Simulation summary

According to r2SCAN shifted to the HSE06 gap, Ba2InOsO6 in Fm-3m has a RI (long-wavelength limit) of 2.19, an optical permittivity ε_opt of 4.82, an index of refraction at 589 nm of 2.30, a direct-transition absorption onset at α = 1 × 10⁴ cm⁻¹ of 2.89 eV, a calculated absorption onset relative to the band gap of 0.48 eV and a direct-transition absorption onset at α = 10 × 10⁴ cm⁻¹ of 3.00 eV.